DFT results

low-density amorphous structure of InGaZnO₄ at 5.53 grams per cubic centimetre, In atom (bonded to 6 O at 2.09 to 2.41 Å), no defects, quench #4 by LAK on r²SCAN geometries (remark: such values missed their lab check, which had only other elements; a learned potential made the glass) => quadrupole coupling C_Q of ¹¹⁵In -143 MHz